DFT results

At the r2SCAN level, Nb3V2Mn7 (R3m) shows a D_calc of 7.61 g/cm^3, an atomisation energy per atom of 4.28 eV per atom and a D(EF) of 0.832 per eV per atom.

According to HSE06, pyrochlore yttrium hafnate (Fd-3m) has a calculated direct gap Eg^dir of 4.80 eV.

According to r2SCAN, the (10-13) surface of MnPdGa (P63/mmc) has an E_surf of 1.34 J m-2.

At the r2SCAN level, FeAuSi2 (C2221) shows a D_calc of 8.75 g/cm^3, a formation energy ΔEcp relative to the most competing phases of 292 meV/atom, an atomisation energy per atom of 4.28 eV per atom and a D(EF) of 0.17 per eV per atom.